Simulation summary

The (110) surface of zinc-blende SiGe [F-43m] (9.9 Å film, hydrogen-capped) was studied in DFT (LDA), where its valence band maximum below the vacuum level equals 4.59 eV.